Compound & Case & Theory & Remark & Result \\
\hline
amorphous SiO2 with 4.1 OH per nm² & band of the antisymmetric Mo-Cl stretch of Cl bonded to Mo (one mode per cell) at the reacting site before the step O-H* + (O)2MoCl3* → (O)3MoCl2* + HCl (earlier: MoCl5 binds at O-H and loses Cl as HCl, then the grafted group loses Cl as HCl to another O-H), 1.5 nm² cell & rev-vdW-DF2 & one small patch, and a learned potential made the glass & ⟨d⟩ of the stretching bonds 2.336 angstrom \\
fluorinated wurtzite ZnO (10-10) surface with an F coverage of 11.9 nm⁻² & ligand transfer F* + TaCl5 → Cl* + TaFCl4, which hands Cl to a top Zn atom (originally bonded to 4 F and 1 O), cell area 1.34 nm² & r²SCAN+rVV10 & the surface is metastable, as it has a lower form & Bader charge of the reacting F atom at the transition state -0.70 e; Bader charge of the reacting Ta atom at the transition state 2.70 e; Bader charge of the reacting Cl atom at the transition state -0.60 e \\